First-principles data

PET-MAD-S 1.6+D3(BJ) (machine-learned potential) gives YIn$_2$Ga$_2$N$_5$ [Imm2, #44] a shear modulus (Hill average) of 55.82 GPa, a Young's modulus (Hill average) of 148.9 GPa, a Poisson's ratio (Hill average) of 0.334, a longitudinal speed of sound in a polycrystal of 6.011 km/s, a transverse speed of sound in a polycrystal of 3.001 km/s and an elastic Debye temperature of 414.5 K.